Calculated properties

intermetallic MgNbCuNi [F-43m]; rMS-RPBEl; formation energy per atom: -0.04 eV atom⁻¹
Nb3P2 [P4/mbm]; PBEsol; atomic volume: 15.1 Å^3/atom
Ni3C [R-3c]; PBEsol; electronic DOS in a window of about ±0.4 eV centered on the Fermi energy: 0.617 states/eV per atom
CaAuSi3 (calcium gold silicide) [I4mm], in the unit cell of CaCuSi3; HSE06; calculated energy band gap: 0.00 eV
Ta2NbAsB2 [Amm2]; PET-OMAD-S (machine-learned potential) (remark: without LO-TO splitting); highest-frequency Γ mode without LO–TO splitting: 553 cm-1
Y2Ni2Te (yttrium nickel telluride) [P-6m2], -2% (0001) biaxial strain; SevenNet-0 (machine-learned potential) (remark: without LO-TO splitting); highest-frequency Γ mode without LO–TO splitting: 210 cm-1
hafnium digermanide [Fddd]; r2SCAN; formation energy per atom: -0.43 eV atom⁻¹
HfS2 [C2/m]; r2SCAN; atomic volume: 22.6 Å^3/atom
Hg8S6TeSe [Pm]; Stillinger-Weber (force field); bulk modulus: 62 GPa
Au2CdGeTe4 [I-42m]; PBEsol; atomic volume: 30.9 Å^3/atom
KSc2NbO6 (potassium scandium niobium oxide) [R3], in the unit cell of KLu2NbO6; r2SCAN (remark: without LO-TO splitting); highest-frequency Γ mode without LO–TO splitting: 676 cm-1
BiSb3P4Te4 [P1]; rVV10; polycrystalline shear modulus in the Voigt-Reuss-Hill approximation: 8.93 GPa; E_VRH: 23.23 GPa; polycrystalline Poisson's ratio ν (Hill average): 0.300
intermetallic MnCoNi4 [Pmm2], at a pressure of 5 GPa; MEAM (force field) (remark: without LO-TO splitting); highest-frequency Γ mode without LO–TO splitting: 326 cm-1
TiTa3V2N6 [R32]; r2SCAN+SOC; electronic DOS in a window of about ±0.4 eV centered on the Fermi energy: 0.336 states/eV per atom
Ta2O5 [Pbam]; SevenNet-0+D3(BJ) (machine-learned potential) (remark: doubtful: it relaxed to a cell whose proportions differ from the given one's by over 8%); formation energy per atom: -2.77 eV atom⁻¹; vs experimental value: Ta2O5 (β, orthorhombic): formation enthalpy -2047.3 kJ/mol, or -3.0313 eV/atom
Sc3In3Ga2N8 [P2/m], +2.4% biaxial strain in the (010) plane; DD-r2SCANH; calculated energy band gap: 2.12 eV